Computed values

When the (C_O–P_Si) defect complex in alpha-quartz silica (P3221) (net spin 0 μB at charge +3 and 1 μB at charge +2) is calculated with HSE (remark: one charge is never the lowest (negative U); the pair isn't bound at some charges; an unsure charge correction; one vibration describes it poorly; such values missed their lab check), the mean number of phonons emitted (Huang–Rhys factor) on relaxing in charge state +3 from the charge +2 geometry is 91, the effective mode energy in charge state +3, one-dimensional +3/+2 configuration coordinate is 17 meV, the mean number of phonons emitted (Huang–Rhys factor) on relaxing in charge state +2 from the charge +3 geometry is 53, the effective mode energy in charge state +2, one-dimensional +3/+2 configuration coordinate is 49 meV and the emission linewidth at 0 K for electron capture by the +3 charge state is 0.52 eV.